Calculated properties

LaY₀.₆₂₅In₀.₃₇₅O₃ [Pnma], chemically disordered alloy
functional: r2SCAN
formation energy: -3.40 eV/atom

Zn₂TeSe [R3m], point defect Vac_Te
functional: DD-RSH-CAM
transition level above valence band (+2/0): 0.74 eV
transition level below conduction band (+2/0): 1.26 eV
transition level above valence band (0/-2): 1.95 eV
transition level below conduction band (0/-2): 0.05 eV

BaVN₂ [Cmce], (021)-oriented surface, Ba-terminated, with N beneath
functional: r2SCAN
work function: 2.18 eV

C₁₀H₁₂Br₁₀S₈ [P1̄], (121)-oriented surface, H-terminated, with H and C₃H₂S₄Br₄ beneath
functional: r2SCAN+rVV10
outer atoms move out from slab middle (H): 0.14 Å

Y₄PdAu₃ [Pmm2], (001)-oriented surface, Y-terminated, with Pd beneath
functional: r2SCAN
work function: 3.11 eV

Cu₃PSe₃S [Cm], (110)-oriented surface, terminated by half a plane of Cu, with Se beneath, from the bulk band edges
functional: r2SCAN
electron affinity: 4.22 eV

LaIr₂Ge₂ [P4/nmm], (101)-oriented surface, terminated by half a plane of La, with IrGe beneath
functional: r2SCAN
outer atoms move out from slab middle (La): -0.29 Å

trigonal YOF, point defect Moᵢ
functional: DD-RSH-CAM
remark: further charges may be stable
emission width at 300 K (electron capture at charge +3): 0.66 eV

Ag₂HgGeTe₂S₂ [C2], (100)-oriented surface, Ag-terminated, with Te beneath
functional: r2SCAN+rVV10
surface energy: 0.35 J/m2

diamond (C), Cᵢ-Cᵢ pair
functional: HSE06
remark: shallow levels aren't counted
highest stable charge: 1 e
lowest stable charge: -1 e

SrAg₂NiF₆ [P2₁/c], (101̄)-oriented surface, F-terminated, with F, F and Ag beneath
functional: r2SCAN+U
surface energy: 0.56 J/m2

berndtite (SnS₂) [P3̄m1], point defect Sᵢ
functional: r2SCAN+rVV10 with HSE06 band edges
unpaired electrons (charge +4): 0.00
unpaired electrons (charge +3): 1
unpaired electrons (charge +2): 0.00
unpaired electrons (charge +1): 1
unpaired electrons (charge 0): 0.00

monoclinic ZrO₂, La_Zr-Hf_Zr pair
functional: HSE06
remark: the host may rearrange around La_Zr(+2)
binding energy (positive if they attract) (Fermi level at the host's own trapped hole's level): 0.02 eV

Ni3Sn-type MoRh₃, (101̄1)-oriented surface, MoRh-terminated, with 2 Rh beneath
functional: r2SCAN
outer atoms move out from slab middle (Mo): -0.25 Å
outer atoms move out from slab middle (Rh): -0.11 Å

Mn3Co20B6 [Fm-3m], Co and Mn on each other's sites, charge: 0
functional: r2SCAN
energy to exchange two nearby atoms: 0.04 eV

Ba2ZnSb2 [Ibam], interstitial Ba, in the growth that favours it most
functional: r2SCAN+rVV10 with HSE06 band edges
remark: further charges may be stable
formation energy with Fermi level in mid gap: 2.70 eV

ZnBeGe₂N₄ [I4̄], point defect Vac_Be
functional: r2SCAN with HSE06 band edges
remark: further charges may be stable
zero phonon line (electron capture at charge -1): 2.12 eV
relaxation energy (electron capture at charge -1): 0.23 eV
emission peak if radiative (electron capture at charge -1): 1.89 eV
emission width at 300 K (electron capture at charge -1): 0.26 eV

BaCu₆Ge₂S₈ [Pbcm], point defect Cu_Ba
functional: DD-RSH-CAM
transition level above valence band (0/-1): 0.69 eV
transition level below conduction band (0/-1): 1.90 eV
transition level above valence band (-1/-3): 2.36 eV
transition level below conduction band (-1/-3): 0.22 eV

KGaH₄ [Pnma], point defect Vac_H, site 8d at 0.08 0.02 0.82, in equilibrium with the phases into which the crystal would decompose
functional: r2SCAN with HSE06 band edges
remark: further charges may be stable
formation energy with Fermi level at valence band top (charge +1): -2.69 eV
formation energy with Fermi level at valence band top (charge 0): 1.18 eV
formation energy with Fermi level at valence band top (charge -1): 5.47 eV

HfNb₃O₆ [R3̄], point defect N_O, site 18f at 0.02 0.2 0.67, in the growth that favours it most
functional: r2SCAN with HSE06 band edges
remark: further charges may be stable
formation energy with Fermi level at valence band top (charge -1): 2.05 eV

half-Heusler ThNiSn, (111)-oriented surface, Th-terminated, with Ni beneath, from the bulk band edges
functional: r2SCAN
electron affinity: 2.13 eV

Sr2Bi2O2Se3 [C2/m], Ni on Bi's site
functional: r2SCAN with HSE06 band edges
remark: further charges may be stable
unpaired electrons (charge -1): 2
unpaired electrons (charge -2): 1

BiSb₃Se₆ [P2₁/m], point defect Se_Bi, in the growth that favours it most
functional: r2SCAN+rVV10 with HSE06 band edges
remark: further charges may be stable
formation energy with Fermi level at valence band top (charge +1): 0.81 eV
formation energy with Fermi level at valence band top (charge -1): 0.86 eV

Hf3O3N2 [Cmcm], C on N's site
functional: r2SCAN with HSE06 band edges
unpaired electrons (charge +3): 0.00
unpaired electrons (charge +1): 0.00
unpaired electrons (charge 0): 1
unpaired electrons (charge -1): 0.00